{"compound": "As3 B1 Ga2", "space_group": "Imm2", "method": "DFT-PBEsol", "formation energy [eV per atom]": -0.12}
{"compound": "Ti4PtZn", "space_group": "P4/mmm", "method": "vdW-DF3-opt2", "average volume per atom [Å^3/atom]": 15.8}
{"compound": "TaAg3Zn2", "space_group": "P4/mmm", "method": "hybrid DFT (HSE06)", "average volume per atom [Å^3/atom]": 16.5}
{"compound": "Mg1 Na2 S4 Zr1", "space_group": "P2/m", "method": "MS0", "formation energy [eV per atom]": -1.61}